rev-vdW-DF2 on r²SCAN+rVV10 geometries run on amorphous Nb2O5, reaction Nb-O + HCl → Nb-Cl + H-O of one molecule with one Nb-O bond, at one 1.9 Å bond picked as typical, with the attacked Nb bonded to 6 O, and the leaving O to 3 Nb at angles of 106° and 131° to the bond (remark: the same calculation in r2SCAN+rVV10 missed its lab check on reaction energies; a learned potential made the glass; other bonds change too; the search is unsure in glasses with a metal; the molecule falls apart with no barrier; the attacked bond doesn't fully break; includes a lasting rearrangement of the glass) finished: ΔrE relative to the infinitely separated molecule and glass, negative if exoergic = 0.28 eV
rev-vdW-DF2 run on bare monoclinic HfO2(001), ordered monolayer of the thiol C11H22S (R-SH → RS* + H*, R = undec-10-enyl, H* on a surface anion), 3.79 molecules per nm², 1 per cell (remark: this kind of calculation missed its lab check) finished: molecular layer thickness, taken as the vertical distance from the uncoated surface's top atom to the layer's top atom, H not counted = 10.4 Å
rev-vdW-DF2 run on Ti in place of one Ta atom 0.8 Å below the Si-terminated TaSi2(10-12) surface finished: nearest-neighbor Ti–Ta distance = 3.23 Å
RPBE//rev-vdW-DF2 run on an adlayer of PF3 on Rh(100), 1.16 nm² cell finished: average chemisorption or physisorption energy per adsorbate at 0.9 per nm², negative if bound = -1.27 eV, average chemisorption or physisorption energy per adsorbate at 1.7 per nm², negative if bound = -1.25 eV, average chemisorption or physisorption energy per adsorbate at 2.6 per nm², negative if bound = -1.25 eV, average chemisorption or physisorption energy per adsorbate at 3.4 per nm², negative if bound = -1.24 eV, average chemisorption or physisorption energy per adsorbate at 4.3 per nm², negative if bound = -1.16 eV, average chemisorption or physisorption energy per adsorbate at 5.2 per nm², negative if bound = -0.91 eV
PBEsol run on bare Mo(110) surface, band of the B-Cl stretch of Cl bonded to B and two Mo (mixed with the Mo-B stretch of B bonded to two Cl and three Mo; B-Cl stretch of Cl bonded to B and Mo; one mode per cell) at the reacting site after the step BCl3 → BCl2* + Cl*, 1.1 nm² cell (remark: the product may have lower forms) finished: avg. bond length (stretching bonds) = 1.911 Å
binary-encounter-Bethe (BEB) theory on G0W0 levels//ωB97X-D3(BJ) run on gaseous Zn(OH), name: hydroxozinc (remark: not checked against measurements) finished: energy of the electron-impact ionisation cross-section maximum = 94 eV
rev-vdW-DF2 on r²SCAN+rVV10 geometries run on one N atom on free-standing monolayer 1H-MoS2 with two S vacancies, one in each face and as close as they can be (remark: r2SCAN+rVV10 missed the one such barrier measured; bonds of the sheet break open; only between two bound sites, not for getting free; leaving the opening costs more; partly strain, at r2SCAN+rVV10's lattice constant) finished: barrier to cross the sheet from the site where it first adsorbs = 0.30 eV
r²SCAN+rVV10 run on SrTiO3 (amorphous), reaction Ti-O + H2 → Ti-H + H-O of one molecule with one Ti-O bond, at one 1.74 Å bond picked as typical, with the attacked Ti bonded to 5 O, and the leaving O to 1 Ti and 3 Sr at angles of 111°, 127° and 142° to the bond, in the product (remark: a learned potential made the glass; other bonds change too; reducing the cations instead may be far more favourable; the attacked bond doesn't fully break) finished: Ti(attacked)–O(leaving) distance = 1.97 Å, Ti–H attack distance (target atom to the attacking atom of the molecule) = 1.79 Å, H(attacking)–H(transferred) distance = 3.26 Å, distance between the leaving-group oxygen and the transferring hydrogen = 0.99 Å